{"compound": "hexagonal CsLiS", "space_group": "P6_3/mmc, hexagonal", "method": "PET-OMAD-S (machine-learned potential)", "remark": "without LO-TO splitting", "highest phonon wavenumber at q = 0 (without LO–TO splitting) [cm^-1]": 351}
{"compound": "cubic Bi3SbTl4", "space_group": "P-43m, cubic", "method": "r²SCAN", "theoretical E_gap [eV]": 0.0}
{"compound": "orthorhombic thallium(III) oxychloride", "space_group": "Pmmn, orthorhombic", "method": "rev-vdW-DF2", "lowest Γ-point phonon frequency excluding acoustic modes (imaginary reported as negative) [cm^-1]": 51.37, "κl,avg (300 K) [W/m·K]": 3.099, "directionally averaged lattice thermal conductivity at 300 K without isotope scattering [W/m·K]": 3.111}
{"compound": "tetragonal Ag2CuTaTe4", "space_group": "P-42m, tetragonal", "system": "at a pressure of 6 GPa", "method": "LDA", "volume [Å³/atom]": 24}
{"compound": "tetragonal aluminum orthoniobate", "space_group": "I4_1md, tetragonal", "method": "MN15-L", "theoretical E_gap [eV]": 3.0}
{"compound": "tetragonal B7N5P2", "space_group": "I-4m2, tetragonal", "method": "GGA-PBEsol", "theoretical E_gap [eV]": 0.5}
{"compound": "Mg2STe", "space_group": "P3m1", "system": "-1% uniaxial strain along [0001]", "method": "WC", "theoretical E_gap [eV]": 1.5}
{"compound": "rhombohedral Cd2HfO6Sn", "space_group": "R3, rhombohedral", "system": "biaxial ε∥ = +1.5%, (0001) plane", "method": "MACE-MPA-0 (machine-learned potential)", "E_strain [meV per atom]": 5.565, "direction-averaged in-plane stress σip (positive for tension) [GPa]": 4.581}
{"compound": "rhombohedral Hf2PtV3", "space_group": "R-3m, rhombohedral", "system": "-0.75% strain applied along the [0001] axis", "method": "r²SCAN", "avg. transverse strain εT [%]": 0.261}
{"compound": "monoclinic Al2As3B2P", "space_group": "Pm, monoclinic", "method": "AM05", "energy relative to the composition-weighted average of AlBP2 and AlBAs2 in their Pmn21 forms [meV per atom]": 26.87}
{"compound": "trigonal Al2C4Ta3Ti3", "space_group": "P3m1, trigonal", "method": "PET-MAD-S 1.6 (machine-learned potential)", "VRH shear modulus G [GPa]": 117.2, "E_VRH [GPa]": 278.6, "C11 [GPa]": 303.0, "C12 [GPa]": 77.98, "C13 [GPa]": 82.35, "C33 [GPa]": 255.0}
{"compound": "La2CoGaSb", "space_group": "P4/mmm", "method": "GGA-PBEsol", "lowest Γ-point phonon frequency excluding acoustic modes (imaginary reported as negative) [cm^-1]": 57.04}
{"compound": "triclinic S4Si3SnTe4", "space_group": "P1, triclinic", "method": "r²SCAN+rVV10", "enthalpy of formation [eV per atom]": -0.4}
{"compound": "rhombohedral cadmium carbodiimide", "space_group": "R-3m, rhombohedral", "system": "[11-20]–[1-100] shear strain: +2.4%", "method": "r²SCAN", "remark": "without LO-TO splitting", "highest phonon wavenumber at q = 0 (without LO–TO splitting) [cm^-1]": 2043}
{"compound": "orthorhombic Fe2Ge4IrRuSr2", "space_group": "C222, orthorhombic", "method": "GGA-PBEsol", "enthalpy of formation [eV per atom]": -0.4}
{"compound": "cubic Fe2GaV", "space_group": "Fm-3m, cubic", "system": "biaxial ε∥ = -2.25%, (001) plane", "method": "r²SCAN", "remark": "without LO-TO splitting", "highest phonon wavenumber at q = 0 (without LO–TO splitting) [cm^-1]": 339}
{"compound": "tetragonal InMg5Pd", "space_group": "P4/mmm, tetragonal", "method": "revTPSS", "volume [Å³/atom]": 21}
{"compound": "rhombohedral CaNi4O8", "space_group": "R-3m, rhombohedral", "system": "biaxial ε∥ = +1.5%, (0001) plane", "method": "r²SCAN+SOC", "magnetic moment per atom [μB per atom]": 0.2}
{"compound": "ZrTaGa", "space_group": "P4/nmm", "method": "r²SCAN", "enthalpy of formation [eV per atom]": -0.5}
{"compound": "hexagonal Ag2Cs2SeTe", "space_group": "P-6m2, hexagonal", "system": "at the lattice parameters of Rb2Ag2SeTe", "method": "r²SCAN", "remark": "without LO-TO splitting", "highest phonon wavenumber at q = 0 (without LO–TO splitting) [cm^-1]": 160}
{"compound": "orthorhombic LuMgNO", "space_group": "Pmma, orthorhombic", "method": "r²SCAN", "low-frequency dielectric constant": 50}
{"compound": "tetragonal Ag2InNi", "space_group": "I4/mmm, tetragonal", "method": "r²SCAN+rVV10", "density of states N(E) averaged over approximately EF ± 0.2 eV [states/eV per atom]": 0.418}
{"compound": "tetragonal AgTi", "space_group": "P4/mmm, tetragonal", "method": "EAM (force field)", "highest Gamma-point phonon wavenumber of the calculated cell [cm^-1]": 257.0}
{"compound": "monoclinic Mg4N6PTa", "space_group": "Cm, monoclinic", "method": "PET-OMAD-S (machine-learned potential)", "lowest Γ-point phonon frequency excluding acoustic modes (imaginary reported as negative) [cm^-1]": 160.5}